First-principles data

PBE0-D3(BJ)//ωB97X-D3(BJ) gives the gas-phase dissociative ionization e⁻ + CoCp(PMe3) → Co(PMe3) + Cp⁺ + 2 e⁻ (remark: not checked against measurements; a ground state's spin is unsure) a thermochemical threshold energy at 0 K of 12.15 eV.